{"formula": "Ca4Ag4BiSb3 (calcium silver bismuth antimonide)", "sg": "Pm", "xc": "PBEsol", "energy of mixing from CaAgSb and CaAgBi in the Pnma structure [meV/atom]": 1.846}
{"formula": "Ca2Ag2BiSb (calcium silver bismuth antimonide)", "sg": "Pmc2_1", "xc": "PBEsol", "energy of mixing from CaAgSb and CaAgBi in the Pnma structure [meV/atom]": 2.165}